Relaxed structures from a DFT study of As on N's site at the threading edge (a-type) dislocation in GaN (P63mc)

They can include metastable forms and reference structures, such as a clean host or a free molecule. Learned potentials proposed many of the starting structures, and made any amorphous part.

The host after the guest has left (340 Ga and 340 N atoms), relaxed in r2SCAN:
680
Lattice="27.1075 0 -0.0001 1.6682 27.6389 -0.0003 0 0 10.3674" pbc="T T T"
Ga 19.455 0.158 0
Ga 26.229 0.373 0.006
Ga 12.67 0.523 0.003
Ga 2.529 0.56 0.005
Ga 5.922 0.71 0.004
Ga 9.282 0.699 0.003
Ga 21.136 2.891 -0.001
Ga 0.729 3.11 0.001
Ga 4.148 3.307 0.001
Ga 11.068 3.299 -0.001
Ga 7.61 3.473 0.002
Ga 4.551 17.347 -0.001
Ga 2.941 20.062 0.003
Ga 12.313 20.104 -0.001
Ga 6.06 20.157 0.002
Ga 9.194 20.171 0
Ga 24.953 22.494 0.023
Ga 17.329 22.608 0
Ga 28.243 22.715 0.011
Ga 14.074 22.791 0.001
Ga 4.38 22.853 0.004
Ga 7.616 22.915 0.002
Ga 10.845 22.894 0.001
Ga 26.302 25.271 0.01
Ga 15.921 25.393 0.003
Ga 2.594 25.465 0.006
Ga 5.944 25.601 0.003
Ga 9.256 25.64 0.002
Ga 12.568 25.568 0.002
N 18.033 8.444 1.944
N 21.157 8.391 1.944
N 24.289 8.427 1.944
N 14.942 8.582 1.943
N 27.398 8.553 1.944
N 3.325 8.768 1.936
N 11.925 8.792 1.934
N 6.148 9.171 1.888
N 9.107 9.185 1.886
N 19.638 11.204 1.932
N 22.698 11.187 1.932
N 16.606 11.337 1.935
N 25.743 11.293 1.935
N 1.64 11.496 1.935
N 13.613 11.539 1.934
N 4.574 11.799 1.921
N 10.681 11.821 1.92
N 7.627 11.93 1.916
N 21.174 13.957 1.915
N 24.188 14.029 1.922
N 18.17 14.085 1.922
N 27.178 14.232 1.933
N 15.188 14.296 1.931
N 3.042 14.488 1.932
N 12.215 14.522 1.931
N 6.087 14.639 1.93
N 9.171 14.649 1.93
N 22.651 16.742 1.886
N 19.717 16.797 1.889
N 16.753 17.044 1.925
N 25.622 16.956 1.927
N 1.495 17.204 1.937
N 13.763 17.255 1.935
N 4.542 17.361 1.939
N 7.629 17.421 1.939
N 10.717 17.385 1.938
N 21.195 19.665 1.903
N 24.003 19.658 1.919
N 18.382 19.751 1.904
N 26.968 19.909 1.935
N 15.391 19.977 1.934
N 2.935 20.07 1.945
N 12.315 20.113 1.943
N 6.057 20.16 1.946
N 9.194 20.175 1.946
N 19.459 0.14 1.976
N 22.815 0.165 1.97
N 16.078 0.275 1.967
N 26.223 0.335 1.969
N 2.526 0.524 1.968
N 12.68 0.485 1.969
N 5.923 0.687 1.972
N 9.285 0.675 1.972
N 17.827 2.914 1.964
N 21.135 2.872 1.964
N 24.457 2.927 1.964
N 0.728 3.076 1.965
N 14.477 3.054 1.964
N 4.147 3.271 1.969
N 11.071 3.263 1.969
N 7.611 3.461 1.983
N 19.521 5.627 1.956
N 22.77 5.625 1.956
N 16.263 5.708 1.958
N 26.045 5.702 1.958
N 2.266 5.862 1.962
N 12.955 5.869 1.961
N 5.688 6.131 1.974
N 9.544 6.144 1.972
N 24.871 22.477 1.98
N 17.434 22.562 1.969
N 28.211 22.698 1.964
N 4.371 22.839 1.958
N 14.104 22.777 1.958
N 7.616 22.905 1.956
N 10.852 22.885 1.956
N 22.806 25.012 1.977
N 19.376 25.109 1.969
N 26.294 25.233 1.974
N 15.943 25.349 1.968
N 2.59 25.432 1.966
N 12.575 25.544 1.965
N 5.942 25.578 1.964
N 9.258 25.621 1.965
Ga 22.635 18.522 2.538
Ga 19.736 18.583 2.538
Ga 19.473 2.009 2.595
Ga 22.807 2.026 2.594
Ga 16.12 2.131 2.593
Ga 26.18 2.172 2.596
Ga 12.731 2.33 2.596
Ga 2.477 2.36 2.598
Ga 5.907 2.543 2.6
Ga 9.31 2.534 2.6
Ga 21.144 4.723 2.591
Ga 17.873 4.765 2.59
Ga 24.424 4.773 2.591
Ga 0.64 4.911 2.593
Ga 14.569 4.898 2.59
Ga 4.034 5.105 2.598
Ga 11.187 5.103 2.596
Ga 7.609 5.324 2.635
Ga 19.578 7.473 2.589
Ga 22.734 7.469 2.589
Ga 25.887 7.543 2.591
Ga 16.439 7.552 2.59
Ga 1.896 7.685 2.593
Ga 13.343 7.696 2.591
Ga 4.921 7.893 2.593
Ga 10.333 7.905 2.591
Ga 21.163 10.229 2.585
Ga 18.084 10.285 2.586
Ga 24.251 10.265 2.587
Ga 15.043 10.426 2.587
Ga 27.309 10.394 2.588
Ga 3.21 10.607 2.587
Ga 12.048 10.633 2.585
Ga 6.13 10.962 2.586
Ga 9.13 10.973 2.585
Ga 19.64 13.031 2.578
Ga 22.699 13.013 2.579
Ga 25.738 13.127 2.582
Ga 16.62 13.175 2.58
Ga 1.632 13.337 2.585
Ga 13.633 13.382 2.583
Ga 4.601 13.61 2.588
Ga 10.662 13.631 2.587
Ga 7.631 13.727 2.587
Ga 21.171 15.762 2.568
Ga 24.195 15.849 2.57
Ga 18.168 15.91 2.567
Ga 15.196 16.136 2.58
Ga 27.182 16.068 2.584
Ga 3.059 16.314 2.588
Ga 12.206 16.349 2.587
Ga 6.099 16.456 2.59
Ga 9.165 16.466 2.589
Ga 25.56 18.785 2.584
Ga 16.82 18.878 2.577
Ga 1.442 19.037 2.59
Ga 13.814 19.089 2.586
Ga 4.518 19.188 2.591
Ga 7.629 19.247 2.59
Ga 10.738 19.213 2.589
N 21.189 20.964 2.574
Ga 19.005 21.434 2.618
Ga 26.629 21.709 2.59
Ga 15.685 21.787 2.576
Ga 2.779 21.892 2.591
Ga 12.443 21.939 2.587
Ga 6.01 21.989 2.59
Ga 9.226 22.005 2.59
Ga 24.653 24.28 2.613
Ga 17.571 24.383 2.597
Ga 28.056 24.515 2.598
Ga 14.205 24.606 2.591
Ga 4.301 24.669 2.593
Ga 7.608 24.74 2.592
Ga 10.895 24.72 2.592
Ga 22.825 26.927 2.598
Ga 19.393 27.013 2.589
Ga 26.234 27.067 2.601
Ga 15.995 27.191 2.596
Ga 2.533 27.261 2.598
Ga 5.922 27.418 2.595
Ga 12.61 27.387 2.594
Ga 9.267 27.466 2.595
Ga 7.631 8.45 2.716
Ga 23.355 21.334 2.694
Ga 21.073 24.462 2.669
N 22.68 18.47 4.444
N 21.145 4.731 4.549
N 17.876 4.776 4.549
N 24.421 4.787 4.549
N 14.575 4.917 4.55
N 16.448 7.545 4.535
N 19.581 7.469 4.537
N 22.733 7.467 4.537
N 25.88 7.539 4.536
N 1.879 7.675 4.531
N 13.363 7.683 4.53
N 4.888 7.867 4.521
N 10.37 7.878 4.52
N 7.635 8.154 4.509
N 21.163 10.216 4.527
N 18.079 10.269 4.528
N 24.255 10.251 4.528
N 15.037 10.405 4.528
N 27.318 10.373 4.529
N 3.222 10.585 4.526
N 12.04 10.612 4.524
N 6.147 10.917 4.503
N 9.117 10.93 4.502
N 19.632 13.013 4.516
N 22.704 12.994 4.516
N 25.758 13.098 4.521
N 16.605 13.151 4.521
N 1.655 13.31 4.526
N 13.617 13.359 4.525
N 4.621 13.584 4.52
N 10.648 13.606 4.519
N 7.633 13.705 4.515
N 21.169 15.746 4.498
N 24.222 15.81 4.502
N 18.151 15.886 4.504
N 27.209 16.036 4.522
N 15.183 16.116 4.523
N 3.079 16.292 4.528
N 12.194 16.328 4.526
N 6.108 16.44 4.527
N 9.161 16.45 4.527
N 19.727 18.578 4.456
N 25.598 18.743 4.512
N 16.824 18.87 4.517
N 1.46 19.018 4.534
N 13.811 19.073 4.532
N 4.527 19.178 4.536
N 7.631 19.24 4.536
N 10.736 19.203 4.535
N 26.676 21.722 4.546
N 15.651 21.799 4.536
N 2.792 21.9 4.548
N 12.436 21.943 4.544
N 6.013 21.995 4.546
N 9.226 22.01 4.545
N 19.473 2.019 4.56
N 22.803 2.039 4.559
N 16.12 2.158 4.555
N 26.179 2.205 4.557
N 2.477 2.394 4.56
N 12.729 2.364 4.56
N 5.908 2.567 4.57
N 9.308 2.558 4.569
N 0.634 4.933 4.551
N 4.029 5.132 4.56
N 11.192 5.128 4.559
N 7.612 5.334 4.593
N 23.503 21.381 4.59
N 18.883 21.581 4.565
N 21.017 24.173 4.559
N 24.639 24.343 4.574
N 17.556 24.454 4.557
N 14.2 24.633 4.555
N 28.053 24.55 4.561
N 4.301 24.693 4.556
N 10.894 24.737 4.554
N 7.608 24.758 4.554
N 22.8 26.897 4.571
N 19.399 27.021 4.555
N 26.23 27.108 4.564
N 15.992 27.236 4.559
N 2.533 27.298 4.56
N 5.924 27.447 4.561
N 12.608 27.415 4.56
N 9.267 27.489 4.561
Ga 24.023 19.64 5.144
Ga 19.456 0.169 5.192
Ga 22.821 0.192 5.193
Ga 16.061 0.324 5.191
Ga 26.23 0.374 5.19
Ga 12.667 0.526 5.187
Ga 2.529 0.559 5.188
Ga 5.922 0.709 5.187
Ga 9.281 0.699 5.187
Ga 17.826 2.94 5.184
Ga 21.137 2.894 5.184
Ga 24.461 2.953 5.184
Ga 0.729 3.11 5.184
Ga 14.472 3.09 5.183
Ga 4.148 3.307 5.184
Ga 11.067 3.3 5.182
Ga 7.61 3.473 5.185
Ga 19.524 5.638 5.179
Ga 22.771 5.637 5.179
Ga 16.267 5.72 5.177
Ga 26.042 5.716 5.178
Ga 2.26 5.877 5.174
Ga 12.959 5.883 5.172
Ga 5.69 6.161 5.171
Ga 9.537 6.176 5.168
Ga 18.035 8.439 5.178
Ga 21.158 8.389 5.178
Ga 24.289 8.422 5.179
Ga 27.395 8.542 5.18
Ga 14.948 8.568 5.179
Ga 3.318 8.749 5.18
Ga 11.934 8.772 5.178
Ga 6.182 9.116 5.159
Ga 9.079 9.13 5.157
Ga 19.634 11.193 5.175
Ga 22.701 11.176 5.176
Ga 16.598 11.319 5.176
Ga 25.753 11.274 5.177
Ga 1.651 11.475 5.177
Ga 13.605 11.517 5.175
Ga 4.596 11.771 5.174
Ga 10.663 11.793 5.173
Ga 7.629 11.906 5.172
Ga 21.172 13.943 5.17
Ga 24.205 14.002 5.173
Ga 18.158 14.065 5.171
Ga 27.197 14.206 5.175
Ga 15.176 14.274 5.173
Ga 3.062 14.465 5.178
Ga 12.2 14.5 5.177
Ga 6.096 14.622 5.178
Ga 9.165 14.633 5.178
Ga 22.682 16.7 5.169
Ga 19.7 16.774 5.169
Ga 25.642 16.927 5.169
Ga 16.746 17.027 5.17
Ga 1.51 17.181 5.18
Ga 13.754 17.233 5.179
Ga 4.551 17.347 5.182
Ga 7.631 17.41 5.182
Ga 10.711 17.37 5.181
Ga 21.25 19.368 5.227
Ga 18.407 19.745 5.182
Ga 26.972 19.892 5.183
Ga 15.395 19.963 5.183
Ga 2.938 20.062 5.185
Ga 12.316 20.103 5.184
Ga 6.059 20.157 5.184
Ga 9.195 20.171 5.184
Ga 24.928 22.482 5.161
Ga 17.316 22.616 5.182
Ga 28.225 22.71 5.178
Ga 14.082 22.789 5.181
Ga 4.375 22.851 5.184
Ga 7.616 22.914 5.184
Ga 10.848 22.893 5.183
Ga 22.859 25.021 5.221
Ga 19.282 25.195 5.216
Ga 26.306 25.271 5.199
Ga 15.91 25.399 5.191
Ga 2.593 25.463 5.19
Ga 5.943 25.6 5.187
Ga 9.256 25.639 5.186
Ga 12.566 25.567 5.186
Ga 20.518 22.415 5.301
N 21.241 19.549 7.044
N 17.827 2.918 7.149
N 21.135 2.874 7.148
N 24.454 2.925 7.149
N 0.728 3.077 7.148
N 14.472 3.065 7.148
N 19.522 5.629 7.14
N 22.77 5.625 7.14
N 16.262 5.711 7.141
N 26.044 5.701 7.142
N 2.267 5.861 7.146
N 12.953 5.873 7.145
N 18.033 8.446 7.128
N 21.158 8.392 7.127
N 24.289 8.426 7.128
N 14.942 8.583 7.127
N 27.398 8.551 7.127
N 3.326 8.766 7.119
N 11.924 8.794 7.118
N 6.149 9.17 7.071
N 9.107 9.185 7.069
N 19.638 11.206 7.116
N 22.698 11.187 7.116
N 16.605 11.337 7.118
N 25.746 11.287 7.119
N 1.642 11.491 7.118
N 13.613 11.539 7.118
N 4.575 11.798 7.105
N 10.681 11.821 7.103
N 7.627 11.93 7.099
N 21.174 13.961 7.1
N 24.196 14.016 7.107
N 18.167 14.086 7.107
N 27.186 14.219 7.114
N 15.188 14.297 7.115
N 3.045 14.485 7.116
N 12.215 14.522 7.114
N 6.088 14.638 7.114
N 9.171 14.648 7.113
N 22.681 16.724 7.087
N 19.7 16.809 7.091
N 25.645 16.925 7.104
N 16.748 17.052 7.108
N 1.504 17.199 7.12
N 13.76 17.254 7.118
N 4.546 17.36 7.122
N 7.631 17.42 7.122
N 10.716 17.384 7.121
N 24.078 19.573 7.062
N 18.368 19.788 7.094
N 26.997 19.907 7.126
N 15.376 19.984 7.121
N 2.95 20.072 7.127
N 12.308 20.114 7.127
N 6.063 20.161 7.129
N 9.193 20.175 7.129
N 25.024 22.52 7.114
N 17.274 22.625 7.122
N 28.259 22.712 7.134
N 4.385 22.844 7.138
N 14.062 22.788 7.135
N 7.616 22.907 7.138
N 10.84 22.888 7.138
N 2.597 25.438 7.149
N 5.944 25.581 7.148
N 9.255 25.624 7.148
N 12.564 25.552 7.148
N 19.454 0.145 7.158
N 22.804 0.157 7.16
N 16.064 0.302 7.155
N 26.225 0.338 7.153
N 2.527 0.527 7.151
N 12.669 0.498 7.152
N 5.922 0.689 7.155
N 9.281 0.68 7.156
N 4.147 3.272 7.153
N 11.067 3.269 7.152
N 7.61 3.463 7.166
N 5.688 6.131 7.157
N 9.542 6.147 7.156
N 20.489 22.448 7.157
N 22.798 24.982 7.18
N 19.299 25.193 7.165
N 26.304 25.241 7.161
N 15.908 25.38 7.15
Ga 21.17 15.778 7.747
Ga 22.635 18.537 7.746
Ga 19.768 18.649 7.742
Ga 18.829 21.582 7.718
Ga 19.475 2.006 7.778
Ga 22.8 2.018 7.778
Ga 16.116 2.143 7.779
Ga 26.179 2.174 7.78
Ga 12.726 2.339 7.78
Ga 2.477 2.362 7.782
Ga 5.906 2.544 7.784
Ga 9.308 2.538 7.784
Ga 21.144 4.723 7.775
Ga 17.873 4.767 7.774
Ga 24.423 4.771 7.775
Ga 0.639 4.911 7.776
Ga 14.567 4.904 7.774
Ga 4.034 5.105 7.782
Ga 11.185 5.107 7.78
Ga 7.608 5.326 7.819
Ga 19.578 7.474 7.773
Ga 22.734 7.469 7.773
Ga 25.887 7.541 7.774
Ga 16.44 7.554 7.774
Ga 1.897 7.684 7.777
Ga 13.342 7.698 7.775
Ga 4.921 7.892 7.777
Ga 10.333 7.907 7.775
Ga 21.163 10.23 7.769
Ga 18.084 10.286 7.77
Ga 24.251 10.264 7.771
Ga 15.043 10.427 7.771
Ga 27.311 10.39 7.773
Ga 3.212 10.604 7.771
Ga 12.048 10.634 7.769
Ga 6.131 10.961 7.77
Ga 9.13 10.973 7.768
Ga 19.64 13.036 7.762
Ga 22.698 13.014 7.763
Ga 25.744 13.118 7.768
Ga 16.62 13.176 7.765
Ga 1.638 13.329 7.769
Ga 13.633 13.383 7.767
Ga 4.604 13.608 7.772
Ga 10.662 13.631 7.771
Ga 7.632 13.727 7.771
Ga 24.209 15.834 7.763
Ga 18.165 15.917 7.758
Ga 27.2 16.049 7.769
Ga 15.196 16.139 7.764
Ga 3.067 16.31 7.773
Ga 12.205 16.348 7.771
Ga 6.102 16.454 7.774
Ga 9.165 16.465 7.773
Ga 25.62 18.732 7.774
Ga 16.82 18.89 7.762
Ga 1.468 19.031 7.775
Ga 13.807 19.087 7.771
Ga 4.528 19.186 7.775
Ga 7.631 19.246 7.774
Ga 10.735 19.211 7.773
Ga 26.735 21.721 7.785
Ga 15.625 21.804 7.773
Ga 2.807 21.895 7.775
Ga 12.423 21.942 7.771
Ga 6.016 21.99 7.774
Ga 9.222 22.005 7.773
Ga 20.97 24.179 7.766
Ga 24.652 24.292 7.797
Ga 17.538 24.427 7.776
Ga 28.065 24.524 7.781
Ga 14.19 24.616 7.775
Ga 4.305 24.672 7.777
Ga 7.607 24.741 7.776
Ga 10.89 24.723 7.775
Ga 22.795 26.878 7.781
Ga 19.387 27.019 7.787
Ga 26.231 27.072 7.783
Ga 15.986 27.212 7.78
Ga 2.535 27.266 7.781
Ga 5.923 27.421 7.779
Ga 12.606 27.393 7.778
Ga 9.266 27.469 7.779
Ga 7.632 8.449 7.9
Ga 23.836 21.248 7.855
N 19.473 2.013 9.745
N 22.801 2.034 9.743
N 16.124 2.148 9.744
N 26.179 2.205 9.741
N 2.477 2.395 9.744
N 12.73 2.363 9.745
N 21.144 4.729 9.734
N 17.876 4.773 9.734
N 24.421 4.786 9.733
N 0.633 4.933 9.735
N 14.577 4.914 9.735
N 4.029 5.132 9.744
N 11.193 5.128 9.743
N 16.449 7.544 9.719
N 19.581 7.468 9.721
N 22.732 7.466 9.721
N 25.879 7.539 9.719
N 1.879 7.675 9.715
N 13.364 7.682 9.714
N 4.888 7.867 9.705
N 10.37 7.877 9.704
N 7.635 8.154 9.692
N 21.163 10.217 9.711
N 18.08 10.27 9.712
N 24.254 10.252 9.712
N 15.038 10.405 9.712
N 27.316 10.375 9.713
N 3.222 10.585 9.71
N 12.041 10.611 9.708
N 6.147 10.917 9.687
N 9.117 10.93 9.686
N 19.633 13.015 9.7
N 22.702 12.998 9.7
N 25.753 13.104 9.707
N 16.607 13.154 9.706
N 1.654 13.309 9.71
N 13.617 13.358 9.709
N 4.621 13.584 9.704
N 10.648 13.606 9.703
N 7.633 13.705 9.699
N 21.167 15.751 9.675
N 24.209 15.827 9.695
N 18.157 15.894 9.694
N 27.209 16.033 9.708
N 15.183 16.113 9.707
N 3.079 16.291 9.712
N 12.193 16.328 9.711
N 6.108 16.439 9.711
N 9.161 16.45 9.711
N 22.631 18.533 9.672
N 19.757 18.613 9.672
N 25.604 18.733 9.705
N 16.812 18.862 9.701
N 1.466 19.017 9.718
N 13.804 19.072 9.716
N 4.529 19.178 9.72
N 7.631 19.239 9.72
N 10.734 19.202 9.719
N 23.661 21.353 9.669
N 18.768 21.578 9.672
N 26.709 21.732 9.744
N 15.627 21.806 9.738
N 2.803 21.901 9.734
N 12.427 21.945 9.731
N 6.016 21.996 9.731
N 9.224 22.01 9.73
N 17.557 24.452 9.749
N 14.199 24.636 9.741
N 28.056 24.552 9.745
N 4.303 24.694 9.74
N 10.893 24.739 9.738
N 7.609 24.758 9.738
N 26.229 27.108 9.747
N 15.992 27.235 9.746
N 2.534 27.3 9.744
N 5.924 27.448 9.745
N 12.607 27.417 9.745
N 9.267 27.49 9.745
N 5.908 2.567 9.754
N 9.308 2.558 9.754
N 7.612 5.334 9.777
N 21.015 24.099 9.761
N 24.635 24.338 9.761
N 22.793 26.883 9.756
N 19.407 26.992 9.759
Ga 20.73 22.088 9.945
Ga 6.182 9.116 10.343
Ga 9.079 9.13 10.341
Ga 21.172 13.954 10.348
Ga 22.657 16.748 10.327
Ga 19.715 16.815 10.321
Ga 21.242 19.718 10.279
Ga 18.397 19.767 10.326
Ga 22.806 24.984 10.349
Ga 19.349 25.111 10.347
Ga 22.813 0.182 10.364
Ga 16.073 0.303 10.365
Ga 17.827 2.936 10.366
Ga 24.459 2.951 10.366
Ga 14.475 3.084 10.366
Ga 19.524 5.637 10.362
Ga 22.77 5.636 10.363
Ga 16.267 5.719 10.36
Ga 26.041 5.715 10.361
Ga 2.26 5.877 10.358
Ga 12.961 5.881 10.356
Ga 5.69 6.161 10.355
Ga 9.538 6.175 10.353
Ga 18.035 8.439 10.361
Ga 21.158 8.389 10.361
Ga 24.288 8.423 10.362
Ga 27.394 8.543 10.364
Ga 14.948 8.568 10.362
Ga 3.318 8.749 10.364
Ga 11.935 8.771 10.362
Ga 19.635 11.195 10.358
Ga 22.7 11.179 10.358
Ga 16.599 11.321 10.359
Ga 25.751 11.278 10.361
Ga 1.651 11.474 10.362
Ga 13.605 11.517 10.359
Ga 4.596 11.771 10.358
Ga 10.663 11.792 10.357
Ga 7.629 11.906 10.356
Ga 24.197 14.015 10.355
Ga 18.162 14.073 10.351
Ga 27.197 14.205 10.361
Ga 15.176 14.274 10.356
Ga 3.062 14.464 10.362
Ga 12.2 14.499 10.361
Ga 6.096 14.622 10.362
Ga 9.165 14.632 10.362
Ga 25.641 16.923 10.361
Ga 16.748 17.027 10.351
Ga 1.51 17.181 10.364
Ga 13.754 17.233 10.361
Ga 7.631 17.41 10.366
Ga 10.711 17.37 10.365
Ga 24.028 19.629 10.361
Ga 26.976 19.893 10.364
Ga 15.391 19.964 10.36
